Calculated properties

| compound | symmetry | functional | remark | formation enthalpy [eV/atom] |
|---|---|---|---|---|
| Hg1 Mn1 S1 Se1 | R3m | LDA | not the ground state | -0.1 |
| Ge1 Pd1 V1 | P4/nmm | PET-OMAD-S (machine-learned potential) | - | -0.4 |
| Cd3SSeTe | Imm2 | GGA-PBEsol | - | -0.5 |
| WMoP2Br2 | P-6m2 | SevenNet-l3i5 (machine-learned potential) | doubtful: it includes the strain energy of another functional's geometry | 0.0 |